First-principles data

Task: estimate the GGA-PBEsol result for Hf2ZrTaN4 (I-4m2) (remark: without LO-TO splitting).
Answer: maximum zone-center phonon frequency (no LO-TO splitting) 572 cm-1

Q: What does GGA-PBEsol give for RhCuAl2 (P4/mmm)?
A: The mean density of states in a window of roughly ±0.2 eV centred on EF is 0.294 states/eV per atom, the average vF is 7.133 10⁵ m/s, the VRH shear modulus G is 72.82 GPa, the Young's modulus (Voigt–Reuss–Hill average) is 190.7 GPa, the C11 is 229.0 GPa and the C12 is 132.7 GPa.